DFT results

DFT (r2SCAN) run on iron diboride in Pmmn finished: energy of formation = -0.1 eV/atom
DFT-PBEsol run on URe2 in Fd-3m finished: energy of formation = 0.2 eV/atom